Simulation summary

Hf-site Ba neighboring a Cu interstitial defect in monoclinic HfO2 (P2_1/c, monoclinic) (charge 0, spin 1/2, about C1 symmetry, nucleus: Cu with 4 O at 1.90 to 1.93 Å and 2 Hf at 2.55 to 2.56 Å, part of the defect and with the most spin) was studied in PBEsol on HSE06 geometries (remark: transition-metal guests' couplings missed their lab check; the orbital term is left out, and may be large), where its axial ⁶³Cu hyperfine coupling b (A∥ = a + 2b) equals -199 MHz.